{"formula": "bare Pt(111)", "case": "Al atom (in C2H5Al; bonded to C, and to 3 Pt of the surface) of reacted AlEt3 (split into C2H5Al (on Pt) and 2 × C2H5 (on Pt)), coverage 0.94 per nm²", "xc": "r²SCAN+rVV10", "remark": "other products may be lower", "bond length Al-C [Å]": 1.96, "shortest bond length Al-Pt (to the surface) [Å]": 2.41, "longest bond length Al-Pt (to the surface) [Å]": 2.45, "height above the adsorbate-free surface's top heavy atom [Å]": 1.8}
{"formula": "hydrogen-passivated Si₀.₅Ge₀.₅(100)-2×1 surface (one H on each dimer atom)", "case": "Al atom (in C2H6Al; bonded to 2 C, and to Si of the surface) of the adsorbed product of the step Si-H* + AlMe3 → Si-AlMe2* + CH4, θ = 0.82 nm⁻²", "xc": "r²SCAN+rVV10", "remark": "one random arrangement of the alloy; the product may have lower forms", "bond length Al-C [Å]": 1.95, "bond length Al-Si (to the surface) [Å]": 2.45, "height above the adsorbate-free surface's top heavy atom [Å]": 2.3}